Calculated properties

BiSbSe2Te [R3m], sheet, 2 layers | PBE+D3(BJ) | ionization potential: 5.3 eV
Zr2N [P42/mnm], (001) surface, 6.6 Å film | r²SCAN | work function: 3.0 eV
monoclinic RuCoAl2 (100) surface [P21, monoclinic], 9.3 Å slab | LDA | work function: 4.7 eV
ferroelectric orthorhombic hafnium oxide (100) surface, 10.5 Å slab | PBE | ionization potential: 7.0 eV